Q: What does perturbation theory for the Raman spectrum (r2SCAN, on optB86b-vdW's modes) give for orthorhombic barium chloride?
A: The dS/dΩ of the strongest Raman line with ω > 50 cm⁻¹ is 20.8 10⁻⁹ per cm and steradian, the total Raman efficiency S_tot for shifts above 50 cm⁻¹ without LO lines is 147.1 10⁻⁹ per cm and steradian and the fraction of the total integrated Raman intensity in the strongest peak is 14 %.

Q: What does HSE06+D3 give for Al2GeTe in I-42d?
A: The atomic volume is 26 Å³/atom.

Q: What does DFT (r2SCAN) give for hexagonal Er3CuAl3Si2 in P-62m, #189?
A: The atomic volume is 19 Å³/atom.

Task: estimate the DFT (r2SCAN) result for tetragonal BeZnSi2As4 in I-4, #82.
Answer: lattice contribution to the thermal conductivity along a at 300 K (Boltzmann transport, r2SCAN functional) 40.42 W/m·K, phonon thermal conductivity along b at 300 K from r²SCAN Boltzmann transport calculations 40.42 W/m·K, lattice thermal conductivity along the c axis at 300 K (BTE, r2SCAN) 36.43 W/m·K, phonon MFP at 50% of cumulative κ_L at 300 K from the Boltzmann transport equation with r2SCAN 420.0 nm, Tr(κ_L)/3 of the isotopically pure material at 300 K (BTE, r2SCAN functional) 40.91 W/m·K and four-phonon contribution to the total scattering rate of heat-carrying phonons at 300 K (BTE, r2SCAN) 7.9 %